Compound & Symmetry & System & Functional & Remark & Result \\
\hline
Ti4Mo2CN & P-3m1 & under 4 GPa & DFT-PBE & - & volumetric change -2.052 % \\
SnSb2Te4 & - & free-standing 2D crystal, isotropic in-plane strain of +1% & rSCAN & - & electron affinity 4.31 eV \\
HfZrGe2O8 & P-4m2 & - & DFT-PBEsol & - & E_f -2.58 eV per atom \\
CaMg2N2 & P-3m1 & - & WC & - & polycrystalline shear modulus in the Voigt-Reuss-Hill approximation 75.22 GPa; Young's modulus (Voigt–Reuss–Hill average) 180.6 GPa; elastic stiffness c11 211.5 GPa; elastic stiffness c12 60.70 GPa; elastic stiffness c13 51.36 GPa \\
InGa2Al3N6 & Cm & -1.2% biaxial strain parallel to (010) & DFT-PBE & doubtful & directional harmonic mean hole mass ⟨1/mh*⟩⁻¹ 0.930 m_0 \\
Al3As2Sb & Cm & +2% biaxial strain parallel to (001) & DFT (LDA) & - & directional harmonic mean hole mass ⟨1/mh*⟩⁻¹ 0.204 m_0; strain-induced change in total energy 7.015 meV atom⁻¹; average in-plane stress (tensile positive) 2.240 GPa \\
WTeO6 & P4mm & - & MACE-MPA-0 (machine-learned potential) & - & lowest optical-branch frequency at the BZ center (negative for an imaginary mode) -87.11 cm⁻¹ \\
MoFeSn & P63/mmc & -2% biaxial strain parallel to (0001) & PET-OMat-S (machine-learned potential) & - & volume per atom 15.4 Å³ per atom \\